Computed values

| Compound | Symmetry | Case | Theory | Remark | Result |
|---|---|---|---|---|---|
| Pd7Au6Sn3 | #123 | - | HSEsol | - | density of states within about 0.4 eV of the Fermi level 0.295 states/eV per atom |
| BaCa2LaAg4 | #166 | neutral lanthanum-on-silver antisite defect (LaAg) (next to 6 Ag, 3 Ba, 4 Ca and 1 La), 32-atom cell | HSEsol | - | density of states within about 0.4 eV of the Fermi level 0.604 states/eV per atom |
| WRu5Si4 | #123 | - | r2SCAN+D3(BJ) | - | density of states within about 0.4 eV of the Fermi level 0.280 states/eV per atom |
| LaIn2S4 | #65 | - | GGA-PBEsol | - | density of states within about 0.4 eV of the Fermi level 0.156 states/eV per atom |
| NiRhAl4 | #123 | - | HSE | - | density of states within about 0.4 eV of the Fermi level 0.355 states/eV per atom |
| Zr6AlTe2 | #157 | phosphorus at the tellurium position (PTe), 1 in 6 | HSE | - | density of states within about 0.4 eV of the Fermi level 0.509 states/eV per atom |
| Hf3Ti5N8 | R-3m | - | MS1 | - | density of states within about 0.4 eV of the Fermi level 0.371 states/eV per atom |
| Sr3Ag11 | #12 | yttrium at the strontium position (YSr) (16-fold site), 1 in 6 | HSE | - | density of states within about 0.4 eV of the Fermi level 0.324 states/eV per atom |
| TaRu3B | #221 | - | r2SCAN+D3(BJ) | - | density of states within about 0.4 eV of the Fermi level 0.277 states/eV per atom |
| GaBPSb | #8 | germanium at the phosphorus position (GeP) (next to 1 B), 1 in 6 | r²SCAN | - | density of states within about 0.4 eV of the Fermi level 0.113 states/eV per atom |
| Pt2Ni3CuAl6 | #8 | silver at the platinum position (AgPt) (next to 8 Al, 1 Cu, 4 Ni and 1 Pt), 1 in 6 | r²SCAN | - | density of states within about 0.4 eV of the Fermi level 0.285 states/eV per atom |
| HfTa3C2As2 | P3m1 | neutral C vacancy (next to 6 Ta), 32-atom cell | r2SCAN+SOC | - | density of states within about 0.4 eV of the Fermi level 0.290 states/eV per atom |
| Mg10LaPd2 | P-1 | - | AM05 | - | density of states within about 0.4 eV of the Fermi level 0.514 states/eV per atom |
| RhPt12In3 | #123 | neutral platinum vacancy (VPt) (site 3 of 5), 32-atom cell | LDA | - | density of states within about 0.4 eV of the Fermi level 0.946 states/eV per atom |
| BaAu2GaSi | #67 | nickel at the gold position (NiAu) (4-fold site), 1 in 12 | BEEF-vdW | - | density of states within about 0.4 eV of the Fermi level 0.529 states/eV per atom |
| Ca2Pt3PdSi4 | C222 | neutral Si interstitial, 30-atom cell | HSE12s | - | density of states within about 0.4 eV of the Fermi level 0.300 states/eV per atom |
| Ba2TiTaO6 | #225 | hafnium at the tantalum position (HfTa), 1 in 4 | HSE | - | density of states within about 0.4 eV of the Fermi level 0.181 states/eV per atom |
| Pt2Te3 | #166 | gallium at the platinum position (GaPt) (next to 6 Te), 6.25% Ga | HSE | - | density of states within about 0.4 eV of the Fermi level 0.238 states/eV per atom |
| tungsten monoboride (WB) | #15 | chlorine at the boron position (ClB), 1 in 14 | r²SCAN | - | density of states within about 0.4 eV of the Fermi level 0.353 states/eV per atom |
| SrCoO2Br | #63 | neutral oxygen vacancy (VO), 30-atom cell | GGA-PBEsol | - | density of states within about 0.4 eV of the Fermi level 0.428 states/eV per atom; spin polarisation near the Fermi level -90.73 %; net spin moment of the cell 12 μB; largest spin moment on one atom 1.680 μB |
| Hf4RuCo | #123 | - | GGA-PBEsol | - | density of states within about 0.4 eV of the Fermi level 1.048 states/eV per atom; spin polarisation near the Fermi level -3.31 %; largest spin moment on one atom 0.298 μB |
| Ba2Al7Ge | P-4m2 | neutral Ge vacancy, 40-atom cell | r2SCAN+SOC | - | density of states within about 0.4 eV of the Fermi level 0.277 states/eV per atom |
| Zr4NiCu | I422 | Ta substituting for Zr, 1 in 16 | GGA-PBEsol | - | density of states within about 0.4 eV of the Fermi level 1.131 states/eV per atom |
| Ta4WTe10 | Cm | neutral Te vacancy (site 10 of 10), 45-atom cell | rev-vdW-DF2 | - | density of states within about 0.4 eV of the Fermi level 0.705 states/eV per atom |
| Ca2Mg5Y | #139 | neutral hydrogen interstitial (H_i), 32-atom cell | GGA-PBEsol | - | density of states within about 0.4 eV of the Fermi level 0.667 states/eV per atom |
| Mg2MnIr5B2 | P4/mbm | - | r2SCAN+rVV10 | not the ground state | density of states within about 0.4 eV of the Fermi level 0.358 states/eV per atom; spin polarisation near the Fermi level 23.34 %; largest spin moment on one atom 3.490 μB |
| PtIn6 | #123 | palladium at the platinum position (PdPt), 1 in 4 | LDA | - | density of states within about 0.4 eV of the Fermi level 0.458 states/eV per atom |
| MoSi2-type Au2Al | - | nickel at the aluminum position (NiAl), 1 in 9 | r²SCAN | - | density of states within about 0.4 eV of the Fermi level 0.303 states/eV per atom |
| Zr4InN3 | P63/mmc | neutral In interstitial, 48-atom cell | r²SCAN | - | density of states within about 0.4 eV of the Fermi level 0.314 states/eV per atom |
| In8N5P3 | Pm | - | GGA-PBEsol | - | density of states within about 0.4 eV of the Fermi level 0.082 states/eV per atom |
| LaRuIrP2 | #129 | - | MS-PBEl | - | density of states within about 0.4 eV of the Fermi level 0.356 states/eV per atom |
| Ti3MoNi2 | P4/mmm | - | GGA-PBEsol | - | density of states within about 0.4 eV of the Fermi level 1.077 states/eV per atom |